First-principles data

[r2SCAN] Ag3NbS2TeSe (Cm), -1% biaxial strain in the (001) plane: calculated smallest direct gap = 1.879 eV
[HLE16] MgZn3S3Se (P3m1): calculated smallest direct gap = 3.096 eV
[PBEsol] BaZnO2 (Cmcm), +2% biaxial strain in the (010) plane: calculated smallest direct gap = 2.200 eV
[DSH] Rb2Li2ThO4 (C2/m), +2.25% biaxial strain in the (010) plane, other dimensions held: calculated smallest direct gap = 6.631 eV
[PBEsol+U+SOC] MgZn3STe3 (R3m): calculated smallest direct gap = 0.978 eV
[DD-PBE0] K2MgH3F (Immm), at 3 GPa: calculated smallest direct gap = 6.916 eV
[GW (G₀W₀@PBEsol)] VFeSb (F-43m), +1.5% uniaxial strain along [001], other dimensions held: calculated smallest direct gap = 0.908 eV
[HSE06] AgAuCuSbS4 (P222): calculated smallest direct gap = 1.980 eV, hole mass (harmonic mean over directions) = 0.830 m_e